Relaxed structures from a DFT study of F on O's site in Al2O3 (R-3c)

They can include metastable forms and reference structures, such as a clean host or a free molecule. Learned potentials proposed many of the starting structures, and made any amorphous part.

A periodic cell (Al76FO113, charge -1), relaxed in HSE06:
190
Lattice="4.7596 10.9917 -4.3321 7.1393 -9.6178 -4.3321 -11.8989 -1.374 -4.3321" pbc="T T T"
Al 0.008 0.017 -11.08
Al 2.421 1.367 -10.665
Al 0.017 -2.73 -10.593
Al -2.383 1.376 -10.589
O -3.112 -5.279 -9.784
O 1.667 -2.851 -9.752
O -3.107 -2.813 -9.755
O 1.457 0.011 -9.754
O -0.731 1.269 -9.752
O -0.907 -4.091 -9.746
O -0.723 -1.252 -9.749
O 4.047 -1.284 -9.724
O -3.309 0.011 -9.742
O 6.22 -0.013 -9.746
O 4.046 1.233 -9.708
O -3.114 2.86 -9.746
O 1.652 2.857 -9.741
O -0.935 4.123 -9.734
O -3.112 5.385 -9.747
F -2.629 -7.535 -9.16
Al -4.749 -5.489 -8.892
Al 0.038 -5.471 -8.909
Al -2.375 -1.355 -8.906
Al 2.386 -1.361 -8.916
Al 7.139 -1.378 -8.903
Al -4.756 2.749 -8.904
Al 0.011 2.748 -8.912
Al 4.748 2.741 -8.91
Al -2.39 6.873 -8.901
Al -4.836 -8.271 -8.445
Al -2.376 -4.109 -8.43
Al 2.403 -4.117 -8.425
Al -4.764 0.005 -8.417
Al 0.009 0.003 -8.436
Al 4.762 -0.002 -8.422
Al 9.514 0.001 -8.428
Al -2.373 4.121 -8.421
Al 2.381 4.118 -8.433
Al -4.743 8.294 -8.409
O -3.837 -9.594 -7.604
O -6.448 -8.359 -7.575
O 0.744 -6.747 -7.583
O -6.234 -5.481 -7.572
O -1.455 -5.493 -7.591
O 3.318 -5.498 -7.579
O -4.032 -4.221 -7.583
O 0.741 -4.227 -7.587
O 5.503 -4.236 -7.572
O -6.423 -2.627 -7.58
O -1.653 -2.63 -7.584
O 3.116 -2.639 -7.575
O 7.868 -2.619 -7.589
O -3.842 -1.368 -7.577
O 0.925 -1.376 -7.591
O 5.683 -1.374 -7.571
O 10.45 -1.355 -7.587
O -6.419 -0.104 -7.573
O -1.649 -0.111 -7.589
O 3.111 -0.119 -7.578
O 7.863 -0.109 -7.577
O -4.024 1.487 -7.579
O 0.729 1.484 -7.58
O 5.488 1.483 -7.568
O 10.23 1.48 -7.566
O -1.455 2.746 -7.579
O 3.301 2.746 -7.571
O 8.04 2.746 -7.582
O -6.188 2.756 -7.608
O -4.018 4.013 -7.58
O 0.731 4.009 -7.577
O 5.488 4.007 -7.573
O -6.4 5.616 -7.582
O -1.647 5.604 -7.577
O 3.103 5.608 -7.574
O -3.831 6.87 -7.584
O 0.919 6.866 -7.582
O -6.411 8.141 -7.586
O -1.645 8.122 -7.576
O -4.092 -6.746 -7.533
O -4.012 9.689 -7.527
O -1.522 -8.355 -7.399
Al -2.385 -6.886 -6.751
Al -7.147 -6.863 -6.734
Al 2.382 -6.869 -6.74
Al 4.765 -2.754 -6.732
Al -4.774 -2.743 -6.739
Al 0.002 -2.748 -6.748
Al 9.516 -2.684 -6.74
Al -7.116 1.401 -6.735
Al -2.376 1.37 -6.735
Al 2.38 1.365 -6.743
Al 7.133 1.373 -6.732
Al -4.745 5.502 -6.741
Al 0.002 5.492 -6.734
Al 4.758 5.495 -6.746
Al -2.387 9.609 -6.734
Al 2.36 -9.626 -6.264
Al -4.766 -5.5 -6.252
Al -0.006 -5.504 -6.26
Al 4.781 -5.514 -6.256
Al -2.387 -1.377 -6.262
Al 2.384 -1.38 -6.266
Al 7.133 -1.365 -6.253
Al -0.001 2.741 -6.261
Al 4.759 2.746 -6.258
Al -4.75 2.751 -6.252
Al -9.419 2.896 -6.317
Al -2.371 6.868 -6.254
Al 2.384 6.866 -6.261
Al 7.137 6.87 -6.261
Al -7.168 -1.349 -6.239
O -7.709 2.725 -5.51
O 3.99 -9.761 -5.409
O 6.258 -8.21 -5.433
O 1.641 -8.134 -5.416
O 3.816 -6.866 -5.412
O -0.915 -6.84 -5.372
O -3.112 -5.603 -5.413
O 1.647 -5.604 -5.416
O 6.419 -5.605 -5.39
O -5.495 -4.009 -5.414
O -0.733 -4.01 -5.423
O 4.036 -4.015 -5.417
O 1.457 -2.753 -5.425
O -8.064 -2.741 -5.415
O -3.311 -2.748 -5.417
O 6.217 -2.743 -5.409
O -10.278 -1.543 -5.435
O -5.504 -1.483 -5.415
O -0.732 -1.496 -5.432
O 4.029 -1.486 -5.41
O -3.109 0.107 -5.419
O 1.656 0.101 -5.434
O 6.405 0.116 -5.406
O -7.93 0.161 -5.422
O -5.664 1.358 -5.419
O -0.929 1.364 -5.43
O 3.834 1.376 -5.406
O -3.1 2.635 -5.408
O 1.65 2.633 -5.413
O 6.408 2.636 -5.41
O -0.715 4.227 -5.406
O 4.033 4.238 -5.416
O -5.449 4.254 -5.415
O -3.281 5.497 -5.408
O 1.462 5.494 -5.415
O 6.221 5.497 -5.421
O -0.722 6.75 -5.41
O 4.04 6.764 -5.423
O 1.648 8.342 -5.417
O 6.414 8.341 -5.419
O 3.82 9.603 -5.423
Al -9.778 0.17 -4.918
Al 4.69 -8.271 -4.571
Al -2.386 -4.126 -4.576
Al 2.382 -4.122 -4.579
Al -4.757 -0.003 -4.572
Al -0.002 -0.02 -4.596
Al 4.753 0.001 -4.561
Al -2.363 4.115 -4.563
Al 2.381 4.121 -4.589
Al 4.772 8.254 -4.579
Al 2.363 -6.863 -4.094
Al -4.766 -2.754 -4.093
Al -0.006 -2.761 -4.101
Al 4.756 -2.745 -4.089
Al -7.164 1.365 -4.07
Al -2.369 1.372 -4.081
Al 2.369 1.378 -4.091
Al 0.012 5.492 -4.078
Al 4.781 5.512 -4.105
O 0.919 -4.129 -3.259
O -1.658 -2.868 -3.258
O 3.102 -2.86 -3.254
O -4.036 -1.273 -3.256
O 0.716 -1.29 -3.264
O -6.206 -0.013 -3.253
O -1.478 -0.032 -3.269
O 0.691 1.205 -3.326
O 3.124 5.444 -3.276
O 3.102 -5.382 -3.249
O 3.287 0.007 -3.241
O -4.025 1.258 -3.244
O -1.624 2.855 -3.24
O 3.119 2.891 -3.249
O 0.959 4.136 -3.223
Al -2.397 -1.388 -2.411
Al 2.359 -1.386 -2.405
Al 0.069 2.675 -2.36
Al -0.04 -0.01 -1.939

A periodic cell (Al76FO113, charge +1), relaxed in HSE06:
190
Lattice="4.7596 10.9917 -4.3321 7.1393 -9.6178 -4.3321 -11.8989 -1.374 -4.3321" pbc="T T T"
Al -0.001 -0.002 -11.074
Al 0.004 -2.753 -10.595
Al -2.38 1.377 -10.594
Al 2.375 1.373 -10.586
O -0.92 -4.127 -9.753
O -3.109 -2.864 -9.754
O -0.923 4.127 -9.755
O -3.107 -5.386 -9.749
O 1.652 -2.867 -9.749
O -0.73 -1.261 -9.747
O 4.029 -1.267 -9.746
O -3.301 0.001 -9.747
O 1.453 -0.001 -9.744
O 6.213 -0.005 -9.743
O -0.735 1.261 -9.736
O 4.026 1.258 -9.742
O -3.108 2.858 -9.743
O 1.651 2.859 -9.745
O -3.11 5.387 -9.75
Al -4.761 -5.493 -8.905
Al 0.006 -5.495 -8.908
Al -2.384 -1.379 -8.946
Al 2.378 -1.379 -8.907
Al 7.137 -1.379 -8.904
Al 4.756 2.746 -8.901
Al -4.759 2.75 -8.908
Al 0.006 2.757 -8.915
Al -2.385 6.876 -8.907
Al -4.76 -8.24 -8.417
Al -2.379 -4.14 -8.438
Al 2.384 -4.126 -8.428
Al -4.76 -0.008 -8.426
Al 0.003 -0.003 -8.425
Al 4.756 -0.002 -8.416
Al 9.519 -0.001 -8.423
Al -2.382 4.145 -8.443
Al 2.383 4.121 -8.421
Al -4.764 8.24 -8.424
O -3.843 -9.618 -7.58
O -6.412 -8.356 -7.582
O -1.663 -8.356 -7.578
O -4.031 -6.756 -7.58
O 0.73 -6.764 -7.582
O -6.218 -5.491 -7.583
O -1.453 -5.501 -7.584
O 3.31 -5.508 -7.593
O -4.028 -4.232 -7.584
O 0.738 -4.245 -7.585
O 5.487 -4.228 -7.584
O -1.628 -2.654 -7.606
O -6.415 -2.635 -7.58
O 3.106 -2.64 -7.583
O 7.869 -2.636 -7.584
O -3.825 -1.383 -7.573
O 0.919 -1.377 -7.582
O 5.682 -1.374 -7.58
O 10.442 -1.375 -7.585
O -6.409 -0.116 -7.579
O -1.668 -0.114 -7.556
O 3.104 -0.115 -7.579
O 7.868 -0.112 -7.582
O -4.009 1.459 -7.554
O 0.717 1.486 -7.57
O 5.488 1.485 -7.579
O 10.247 1.486 -7.581
O -6.206 2.736 -7.578
O 3.301 2.746 -7.578
O 8.062 2.748 -7.583
O -1.439 2.783 -7.599
O -4.021 3.994 -7.575
O 0.734 4.012 -7.579
O 5.489 4.007 -7.58
O -6.408 5.603 -7.583
O -1.649 5.613 -7.586
O 3.109 5.608 -7.582
O -3.838 6.866 -7.584
O 0.923 6.87 -7.584
O -6.414 8.129 -7.583
O -1.655 8.136 -7.582
O -4.038 9.728 -7.579
Al -2.329 1.446 -6.818
Al -7.139 -6.866 -6.747
Al -2.384 -6.868 -6.736
Al 2.378 -6.87 -6.739
Al -4.771 -2.757 -6.742
Al 0.03 -2.767 -6.744
Al 9.521 -2.75 -6.748
Al 4.758 -2.745 -6.74
Al -7.143 1.365 -6.742
Al 2.38 1.372 -6.739
Al 7.139 1.373 -6.741
Al -4.759 5.489 -6.744
Al 0.001 5.498 -6.741
Al 4.759 5.493 -6.738
Al -2.397 9.608 -6.726
Al -4.758 -5.495 -6.261
Al -0.001 -5.504 -6.257
Al -2.338 -1.486 -6.343
Al -7.151 -1.377 -6.262
Al 2.381 -1.372 -6.258
Al 7.136 -1.377 -6.261
Al -9.514 2.749 -6.258
Al -4.763 2.735 -6.253
Al 4.76 2.746 -6.254
Al 0.016 2.756 -6.257
Al -2.38 6.868 -6.261
Al 2.38 6.867 -6.256
Al 7.136 6.871 -6.26
Al 2.377 -9.625 -6.219
Al 4.763 -5.484 -6.248
O 4.03 -9.728 -5.418
O 1.654 -8.133 -5.417
O 6.407 -8.132 -5.422
O -0.923 -6.873 -5.414
O 3.839 -6.875 -5.427
O -3.108 -5.608 -5.416
O 1.653 -5.611 -5.419
O 6.413 -5.606 -5.409
O -5.488 -4.005 -5.417
O -0.728 -4.011 -5.421
O 4.027 -4.009 -5.417
O -8.067 -2.747 -5.416
O -3.297 -2.749 -5.423
O 1.452 -2.746 -5.417
O 6.215 -2.748 -5.416
O -10.252 -1.486 -5.419
O -5.493 -1.482 -5.41
O -0.748 -1.489 -5.426
O 4.029 -1.485 -5.416
F -3.172 0.001 -5.416
O -7.87 0.111 -5.411
O 1.641 0.111 -5.417
O 6.415 0.11 -5.411
O -10.44 1.373 -5.415
O -5.674 1.355 -5.407
O -0.977 1.351 -5.424
O 3.833 1.372 -5.414
O -7.862 2.632 -5.416
O -3.1 2.576 -5.408
O 1.646 2.632 -5.409
O 6.416 2.634 -5.407
O -5.481 4.223 -5.416
O -0.733 4.224 -5.416
O 4.033 4.231 -5.412
O -3.301 5.487 -5.422
O 1.455 5.493 -5.415
O 6.218 5.495 -5.413
O -0.73 6.753 -5.417
O 4.03 6.756 -5.417
O 1.647 8.358 -5.421
O 6.406 8.357 -5.42
O 3.831 9.621 -5.424
Al 4.761 -8.242 -4.57
Al -2.378 -4.13 -4.57
Al 2.377 -4.123 -4.573
Al -9.525 -0.006 -4.571
Al -0.008 -0.01 -4.58
Al 4.757 0 -4.575
Al -2.378 4.137 -4.574
Al 2.382 4.122 -4.571
Al 4.756 8.243 -4.578
Al -4.877 -0.02 -4.49
Al 2.378 -6.869 -4.09
Al -4.764 -2.761 -4.091
Al -0.005 -2.756 -4.09
Al 4.755 -2.747 -4.093
Al -7.17 1.389 -4.088
Al 2.374 1.371 -4.091
Al 0.002 5.497 -4.09
Al 4.763 5.492 -4.091
Al -2.343 1.453 -4.015
O 3.109 -5.385 -3.251
O 0.921 -4.125 -3.251
O -1.657 -2.859 -3.254
O 3.103 -2.859 -3.252
O -4.046 -1.256 -3.259
O 0.712 -1.259 -3.256
O -1.492 0.005 -3.278
O -4.023 1.246 -3.277
O 0.71 1.262 -3.257
O -6.244 0.01 -3.226
O 3.296 -0.001 -3.25
O -1.63 2.892 -3.234
O 3.106 2.856 -3.248
O 0.926 4.124 -3.247
O 3.113 5.38 -3.249
Al -2.387 -1.379 -2.407
Al 2.372 -1.376 -2.41
Al 0.02 2.757 -2.39
Al 0 0.001 -1.925

A periodic cell (Al76FO113, net moment 1 μB), relaxed in HSE06:
190
Lattice="4.7596 10.9917 -4.3321 7.1393 -9.6178 -4.3321 -11.8989 -1.374 -4.3321" pbc="T T T"
Al -0.001 0.008 -11.076
Al 0.007 -2.739 -10.589
Al -2.384 1.377 -10.585
Al 2.384 1.38 -10.558
O -3.095 -5.385 -9.759
O -0.725 1.269 -9.752
O -0.918 -4.111 -9.749
O -3.108 -2.854 -9.75
O 1.655 -2.85 -9.747
O -0.725 -1.256 -9.746
O 4.035 -1.263 -9.741
O -3.303 0.004 -9.745
O 1.459 0.005 -9.743
O 6.216 -0.001 -9.745
O 4.033 1.257 -9.733
O -3.111 2.865 -9.745
O 1.648 2.865 -9.746
O -0.923 4.124 -9.75
O -3.109 5.39 -9.744
Al -4.766 -5.502 -8.918
Al 0.021 -5.479 -8.905
Al -2.376 -1.37 -8.905
Al 2.383 -1.368 -8.899
Al 7.141 -1.37 -8.904
Al -4.757 2.752 -8.906
Al -0.002 2.754 -8.904
Al 4.756 2.753 -8.904
Al -2.371 6.871 -8.905
Al -4.845 -8.265 -8.431
Al -2.375 -4.123 -8.425
Al 2.381 -4.108 -8.423
Al -4.751 0.004 -8.425
Al 0.002 0.005 -8.423
Al 4.759 0.005 -8.416
Al 9.516 0.006 -8.424
Al -2.378 4.126 -8.423
Al 2.38 4.129 -8.429
Al -4.759 8.218 -8.421
O -3.818 -9.614 -7.597
O -6.447 -8.356 -7.57
O -4.035 -6.771 -7.605
O 0.736 -6.749 -7.58
O -6.223 -5.484 -7.57
O -1.454 -5.501 -7.588
O 3.287 -5.483 -7.578
O -4.028 -4.237 -7.59
O 0.729 -4.224 -7.583
O 5.476 -4.217 -7.593
O -6.407 -2.631 -7.579
O -1.649 -2.633 -7.584
O 3.105 -2.624 -7.579
O 7.867 -2.629 -7.58
O -3.831 -1.373 -7.584
O 0.922 -1.365 -7.578
O 5.682 -1.366 -7.579
O 10.445 -1.361 -7.583
O -6.396 -0.11 -7.584
O -1.648 -0.107 -7.582
O 3.106 -0.105 -7.576
O 7.866 -0.11 -7.578
O -4.024 1.49 -7.584
O 0.729 1.492 -7.58
O 5.486 1.492 -7.578
O 10.234 1.486 -7.567
O -6.201 2.757 -7.591
O -1.455 2.753 -7.581
O 3.3 2.755 -7.581
O 8.043 2.751 -7.582
O -4.024 4.017 -7.581
O 0.73 4.016 -7.582
O 5.484 4.018 -7.582
O -6.405 5.618 -7.583
O -1.646 5.61 -7.58
O 3.108 5.615 -7.587
O -3.831 6.866 -7.579
O 0.926 6.872 -7.585
O -6.409 8.137 -7.58
O -1.645 8.132 -7.58
O -4.018 9.7 -7.559
O -1.607 -8.377 -7.542
Al -2.382 -6.878 -6.751
Al -7.149 -6.858 -6.735
Al 2.372 -6.87 -6.735
Al -4.75 -2.751 -6.743
Al 0 -2.74 -6.737
Al 4.757 -2.734 -6.738
Al 9.517 -2.712 -6.741
Al -7.109 1.374 -6.741
Al -2.377 1.378 -6.74
Al 2.38 1.381 -6.734
Al 7.134 1.376 -6.737
Al -4.754 5.499 -6.736
Al 0.004 5.502 -6.739
Al 4.759 5.506 -6.746
Al -2.364 9.612 -6.725
Al 2.371 -9.617 -6.26
Al -4.761 -5.496 -6.266
Al -0.006 -5.491 -6.257
Al 4.7 -5.464 -6.258
Al -7.116 -1.382 -6.258
Al -2.377 -1.37 -6.258
Al 2.377 -1.362 -6.251
Al 7.134 -1.367 -6.255
Al -9.422 2.841 -6.334
Al -4.749 2.758 -6.26
Al -0.001 2.753 -6.258
Al 4.761 2.755 -6.258
Al -2.374 6.872 -6.255
Al 2.382 6.879 -6.263
Al 7.14 6.883 -6.258
O 4.003 -9.745 -5.41
O 6.302 -8.183 -5.419
O 1.64 -8.129 -5.417
O -0.925 -6.865 -5.413
O 3.804 -6.861 -5.413
O -3.109 -5.608 -5.424
O 1.638 -5.596 -5.41
O 6.301 -5.541 -5.411
O -5.482 -4.009 -5.416
O -0.73 -4.003 -5.419
O 4 -3.978 -5.417
O -8.057 -2.747 -5.412
O -3.295 -2.749 -5.421
O 1.45 -2.733 -5.412
O 6.213 -2.736 -5.414
O -10.235 -1.473 -5.404
O -5.47 -1.492 -5.417
O -0.728 -1.477 -5.414
O 4.029 -1.469 -5.411
O -7.794 0.085 -5.388
O -3.104 0.116 -5.419
O 1.649 0.125 -5.405
O 6.411 0.119 -5.415
F -9.851 1.375 -5.421
O -5.655 1.379 -5.415
O -0.921 1.383 -5.413
O 3.837 1.383 -5.417
O -3.105 2.644 -5.419
O 1.65 2.644 -5.416
O 6.412 2.642 -5.416
O -7.795 2.673 -5.443
O -5.473 4.249 -5.416
O -0.723 4.239 -5.41
O 4.037 4.251 -5.429
O -3.299 5.504 -5.415
O 1.461 5.502 -5.42
O 6.222 5.506 -5.418
O -0.723 6.762 -5.416
O 4.036 6.769 -5.422
O 1.652 8.355 -5.413
O 6.41 8.365 -5.411
O 3.834 9.623 -5.416
Al 4.7 -8.257 -4.57
Al -2.378 -4.121 -4.579
Al 2.365 -4.106 -4.569
Al -4.751 -0.004 -4.574
Al -0.002 0.011 -4.564
Al 4.759 0.013 -4.572
Al -2.381 4.132 -4.575
Al 2.387 4.128 -4.605
Al 4.754 8.253 -4.576
Al -9.423 -0.082 -4.497
Al 2.366 -6.855 -4.092
Al -4.753 -2.747 -4.095
Al -0.005 -2.731 -4.089
Al 4.756 -2.74 -4.09
Al -7.111 1.383 -4.092
Al -2.387 1.377 -4.095
Al 2.378 1.395 -4.079
Al 0.001 5.501 -4.086
Al 4.779 5.509 -4.105
O -1.652 -2.853 -3.25
O -4.027 -1.263 -3.253
O -1.462 0.003 -3.259
O -1.686 2.876 -3.259
O 3.155 2.893 -3.291
O 3.123 5.425 -3.271
O 3.101 -5.371 -3.248
O 0.919 -4.107 -3.249
O 3.104 -2.845 -3.244
O 0.729 -1.245 -3.241
O -6.205 -0.002 -3.241
O 3.307 0.02 -3.241
O -4.031 1.264 -3.247
O 0.725 1.29 -3.223
O 0.943 4.131 -3.233
Al -2.38 -1.367 -2.407
Al 2.382 -1.356 -2.405
Al -0.085 2.784 -2.396
Al -0.006 0.022 -1.913
